Simulation summary

## rhombohedral GaZn2CuY4 in R-3m
r2SCAN results
bulk elastic modulus: 68 GPa

## orthorhombic MgEuF4 in Cmcm
r2SCAN results
bulk elastic modulus: 56 GPa

## cubic zirconia
r2SCAN results
bulk elastic modulus: 257 GPa
observed: ZrO2 (cubic, Fm-3m): bulk modulus = 239 GPa (film, nanostructure, nanocrystalline, 5-10 nm grains, stabilizer-free, derived from indentation, nanoindentation)

## tetragonal InNi4Y2Ge3 in P-4m2
r2SCAN results
bulk elastic modulus: 127 GPa

## triclinic Al2Zn2Ag5 in P-1
r2SCAN results
bulk elastic modulus: 89 GPa

## CaAuGaAl in Cmc21
r2SCAN results
bulk elastic modulus: 77 GPa

## trigonal CuIr2 in P-3m1
r2SCAN results
bulk elastic modulus: 291 GPa

## monoclinic RhMg11Sr in C2/m
r2SCAN results
bulk elastic modulus: 42 GPa

## BaZnMnF7 in P21/c
r2SCAN+U results
bulk elastic modulus: 62 GPa

## orthorhombic Ag3Ho2CsTe5 in Cmcm
r2SCAN+rVV10 results
bulk elastic modulus: 39 GPa

## LaSiF in Cmcm
r2SCAN results
bulk elastic modulus: 92 GPa

## orthorhombic AgLa3N in Cmcm
r2SCAN+rVV10 results
bulk elastic modulus: 56 GPa

## MgInGaO4 in R3m
r2SCAN results
bulk elastic modulus: 169 GPa

## tetragonal ScY4Se5 in I4/m
r2SCAN results
bulk elastic modulus: 84 GPa

## cubic Al7Hf in Fm-3m
r2SCAN results
bulk elastic modulus: 100 GPa

## orthorhombic Pd3RhV2 in Pmm2
r2SCAN results
bulk elastic modulus: 192 GPa